r2SCAN meta-GGA predicts that P1 S3 Sc8 Se3 (R3̄m) has a volume-normalized absorption cross section of a small nanosphere in water (400–700 nm) of 31 μm²/μm³ and a volume-normalized absorption cross section of a small nanosphere in water (700–1350 nm) of 8.5 μm²/μm³.
r2SCAN meta-GGA gives Ca2 Pd3 Sb1 (R3̄m) a volume-normalized absorption cross section of a small nanosphere in water (400–700 nm) of 29 μm²/μm³ and a volume-normalized absorption cross section of a small nanosphere in water (700–1350 nm) of 6.6 μm²/μm³.
r2SCAN meta-GGA gives Ti3Zn4Al2 (C2/m) a volume-normalized absorption cross section of a small nanosphere in water (400–700 nm) of 16 μm²/μm³ and a volume-normalized absorption cross section of a small nanosphere in water (700–1350 nm) of 5.9 μm²/μm³.
r2SCAN meta-GGA gives Au3 Y1 (Pm3̄n) a volume-normalized absorption cross section of a small nanosphere in water (400–700 nm) of 15 μm²/μm³ and a volume-normalized absorption cross section of a small nanosphere in water (700–1350 nm) of 5.4 μm²/μm³.
r2SCAN meta-GGA gives Cu1 In2 (C2/c) a volume-normalized absorption cross section of a small nanosphere in water (400–700 nm) of 7.2 μm²/μm³ and a volume-normalized absorption cross section of a small nanosphere in water (700–1350 nm) of 2.2 μm²/μm³.
r2SCAN meta-GGA gives Ca2PdPt3Si4 (P-4m2) a volume-normalized absorption cross section of a small nanosphere in water (400–700 nm) of 30 μm²/μm³ and a volume-normalized absorption cross section of a small nanosphere in water (700–1350 nm) of 4.5 μm²/μm³.
r2SCAN meta-GGA gives ordered Hf₀.₅Ti₀.₅Au₂ (P4/mmm) a volume-normalized absorption cross section of a small nanosphere in water (400–700 nm) of 12 μm²/μm³ and a volume-normalized absorption cross section of a small nanosphere in water (700–1350 nm) of 4.7 μm²/μm³.
r2SCAN meta-GGA predicts that Au1 Ni4 Y1 (F4̄3m) has a volume-normalized absorption cross section of a small nanosphere in water (400–700 nm) of 20 μm²/μm³ and a volume-normalized absorption cross section of a small nanosphere in water (700–1350 nm) of 3.6 μm²/μm³.
r2SCAN meta-GGA predicts that Cu3 Si1 Y2 (Fmmm) has a volume-normalized absorption cross section of a small nanosphere in water (400–700 nm) of 32 μm²/μm³ and a volume-normalized absorption cross section of a small nanosphere in water (700–1350 nm) of 4.4 μm²/μm³.
r2SCAN meta-GGA predicts that Al3 Nb2 Zn1 (P6₃/mmc) has a volume-normalized absorption cross section of a small nanosphere in water (400–700 nm) of 13 μm²/μm³ and a volume-normalized absorption cross section of a small nanosphere in water (700–1350 nm) of 5.2 μm²/μm³.
r2SCAN meta-GGA gives Ga1 Ir2 Zr2 (Immm) a volume-normalized absorption cross section of a small nanosphere in water (400–700 nm) of 14 μm²/μm³ and a volume-normalized absorption cross section of a small nanosphere in water (700–1350 nm) of 5.1 μm²/μm³.
r2SCAN meta-GGA gives HfPd14Zn (P4/mmm) a volume-normalized absorption cross section of a small nanosphere in water (400–700 nm) of 16 μm²/μm³ and a volume-normalized absorption cross section of a small nanosphere in water (700–1350 nm) of 3.9 μm²/μm³.
r2SCAN meta-GGA predicts that NbVSn (I4mm) has a volume-normalized absorption cross section of a small nanosphere in water (400–700 nm) of 10 μm²/μm³ and a volume-normalized absorption cross section of a small nanosphere in water (700–1350 nm) of 3.5 μm²/μm³.
r2SCAN meta-GGA gives LaRh4In6 (I-42m) a volume-normalized absorption cross section of a small nanosphere in water (400–700 nm) of 19 μm²/μm³ and a volume-normalized absorption cross section of a small nanosphere in water (700–1350 nm) of 5.7 μm²/μm³.
r2SCAN meta-GGA predicts that Hf4Al11Si (Pmmm) has a volume-normalized absorption cross section of a small nanosphere in water (400–700 nm) of 11 μm²/μm³ and a volume-normalized absorption cross section of a small nanosphere in water (700–1350 nm) of 4.3 μm²/μm³.
r2SCAN meta-GGA gives Cu5 Mg1 Y4 (P4/mmm) a volume-normalized absorption cross section of a small nanosphere in water (400–700 nm) of 29 μm²/μm³ and a volume-normalized absorption cross section of a small nanosphere in water (700–1350 nm) of 5.9 μm²/μm³.
r2SCAN meta-GGA gives ErNi4Au (F-43m) a volume-normalized absorption cross section of a small nanosphere in water (400–700 nm) of 20 μm²/μm³ and a volume-normalized absorption cross section of a small nanosphere in water (700–1350 nm) of 3.6 μm²/μm³.
r2SCAN meta-GGA gives Ca2 Pt1 Y1 (P4mm) a volume-normalized absorption cross section of a small nanosphere in water (400–700 nm) of 47 μm²/μm³ and a volume-normalized absorption cross section of a small nanosphere in water (700–1350 nm) of 6.2 μm²/μm³.
r2SCAN meta-GGA gives Bi1 In1 O2 (P6₃/mmc) a volume-normalized absorption cross section of a small nanosphere in water (400–700 nm) of 26 μm²/μm³ and a volume-normalized absorption cross section of a small nanosphere in water (700–1350 nm) of 2.2 μm²/μm³.
r2SCAN+rVV10 predicts that Ba3 Li4 Sb4 (Immm) has a volume-normalized absorption cross section of a small nanosphere in water (400–700 nm) of 5.8 μm²/μm³ and a volume-normalized absorption cross section of a small nanosphere in water (700–1350 nm) of 1.6 μm²/μm³.
r2SCAN meta-GGA gives C2 Fe1 Sc1 (P4/nmm) a volume-normalized absorption cross section of a small nanosphere in water (400–700 nm) of 16 μm²/μm³ and a volume-normalized absorption cross section of a small nanosphere in water (700–1350 nm) of 5.5 μm²/μm³.
r2SCAN meta-GGA gives Cu2NiAl (Pmmn) a volume-normalized absorption cross section of a small nanosphere in water (400–700 nm) of 23 μm²/μm³ and a volume-normalized absorption cross section of a small nanosphere in water (700–1350 nm) of 4.3 μm²/μm³.
r2SCAN meta-GGA gives Ni5ZnGa4 (P4/mmm) a volume-normalized absorption cross section of a small nanosphere in water (400–700 nm) of 24 μm²/μm³ and a volume-normalized absorption cross section of a small nanosphere in water (700–1350 nm) of 8.3 μm²/μm³.
r2SCAN meta-GGA predicts that Ca2Zn3Al5 (Ibam) has a volume-normalized absorption cross section of a small nanosphere in water (400–700 nm) of 11 μm²/μm³ and a volume-normalized absorption cross section of a small nanosphere in water (700–1350 nm) of 5.4 μm²/μm³.
r2SCAN meta-GGA gives Ir1 V1 Zr1 (Imma) a volume-normalized absorption cross section of a small nanosphere in water (400–700 nm) of 10 μm²/μm³ and a volume-normalized absorption cross section of a small nanosphere in water (700–1350 nm) of 3.7 μm²/μm³.
r2SCAN meta-GGA predicts that Pd6AgAu5 (P2/m) has a volume-normalized absorption cross section of a small nanosphere in water (400–700 nm) of 20 μm²/μm³ and a volume-normalized absorption cross section of a small nanosphere in water (700–1350 nm) of 5.3 μm²/μm³.
r2SCAN meta-GGA predicts that L12 VCo₃ has a volume-normalized absorption cross section of a small nanosphere in water (400–700 nm) of 7.0 μm²/μm³ and a volume-normalized absorption cross section of a small nanosphere in water (700–1350 nm) of 2.5 μm²/μm³.
r2SCAN meta-GGA predicts that As2 Ni4 Sc1 (P4₂/mnm) has a volume-normalized absorption cross section of a small nanosphere in water (400–700 nm) of 19 μm²/μm³ and a volume-normalized absorption cross section of a small nanosphere in water (700–1350 nm) of 6.3 μm²/μm³.
r2SCAN meta-GGA gives In5 Rh2 (C2/m) a volume-normalized absorption cross section of a small nanosphere in water (400–700 nm) of 14 μm²/μm³ and a volume-normalized absorption cross section of a small nanosphere in water (700–1350 nm) of 4.5 μm²/μm³.
r2SCAN+rVV10 predicts that Ge1 La6 S5 (C2/m) has a volume-normalized absorption cross section of a small nanosphere in water (400–700 nm) of 22 μm²/μm³ and a volume-normalized absorption cross section of a small nanosphere in water (700–1350 nm) of 21 μm²/μm³.
r2SCAN meta-GGA predicts that Sc2TeS (R3m) has a volume-normalized absorption cross section of a small nanosphere in water (400–700 nm) of 20 μm²/μm³ and a volume-normalized absorption cross section of a small nanosphere in water (700–1350 nm) of 7.9 μm²/μm³.
r2SCAN meta-GGA predicts that Pd6 Sr1 Zr1 (P4/mmm) has a volume-normalized absorption cross section of a small nanosphere in water (400–700 nm) of 12 μm²/μm³ and a volume-normalized absorption cross section of a small nanosphere in water (700–1350 nm) of 3.7 μm²/μm³.